Calculated properties

PBEsol+DMFT gives Nb2Pt (I4/mcm, No. 140) ((001) in-plane biaxial strain of -1.6%) a largest persistent d-electron local moment in the paramagnet of 0.123 μB, a largest instantaneous d-shell moment m_inst of 1.745 μB and a quasiparticle mass enhancement factor m*/m_b of 1.110.